Calculations on a Si(i) center in Ca2ScO3 [Immm, No. 71] with r²SCAN yield a lattice volume expansion due to a single silicon interstitial of 37.6 Å³ and a change in total cell magnetisation on addition of one silicon atom of 0.00 μB.